First-principles data

## Si₀.₇₅Ge₀.₂₅(001) channel strained to Si with HfO₂/SiO₂ as gate dielectric, O atom (bonded to 2 Si at 1.66 Å with an angle of 165°; 3.2 Å from the defect's centre; 2.8 Å into the amorphous SiO2 from the SiO2/HfO2 interface nearest the channel's lower face) at a Si dangling bond (backed by two Ge and one Si) with added F (charge 0; at the Si0.75Ge0.25/SiO2 interface at the channel's lower face) in a stack
HSE results
remark: one small model of the interface; the alloy is an ordered stand-in
net charge on O from ground-state IAO population analysis: -0.89 e